First-principles data

strontium hafnate (SrHfO₃) in Pnma, Li replacing Sr, Δμ at the growth limit of lowest defect ΔHf; r2SCAN with HSE06 band edges; formation energy at the VBM for charge state +1 1.87 eV; formation energy at the VBM for charge state 0 2.26 eV; formation energy at the VBM for charge state -1 3.16 eV